First-principles data

In(CN)(H₂O)₆²⁺ (aq), pentagonal bipyramidal, singlet, ligand bound by 1 C; ligand, in any protonation state: cyanide | B3LYP-D4/C-PCM with 12 explicit outer waters | mean bond length from In to the ligand's C: 2.204 Å | mean bond length from In to water: 2.308 Å | number of hydrogen bonds donated to the outer waters: 10 | number of hydrogen bonds accepted from the outer waters: 2